Ga2PSb (I-42d), (110) surface, 12.3 Å film by r²SCAN → conduction band minimum below the vacuum level 4.02 eV
SnCdO3 (R3c), (11-20) surface, 5.5 Å film by PBEsol+D3 → conduction band minimum below the vacuum level 5.08 eV